First-principles data

| Formula | Space group | Theory | Result |
|---|---|---|---|
| ScVFe4 | F-43m | r2SCAN | unscreened Drude plasma energy 3.84 eV; energy of the lowest-lying plasmon 9.28 eV; −ε′/ε″ (633 nm) 0.40; solar absorptance αs (opaque) 38 %; visible light transmittance of a 10 nm film 20 %; interband ε2 averaged over 800–2500 nm 42 |
| Ga2RuLa2Ge4 | No. 139 | r2SCAN | enthalpy of formation -0.6 eV/atom |
| Cu3Te4 | No. 12 | r2SCAN+rVV10 | perceptual lightness L* 76; redness (a*) 3; b* 7; chroma in the CIE L*a*b* colour space 7 |
| tetragonal CeC2 | I4/mmm | r2SCAN | reflectance at 450 nm 51 %; reflectance at 550 nm 46 %; reflectance at 633 nm 60 %; reflectance at 650 nm 61 % |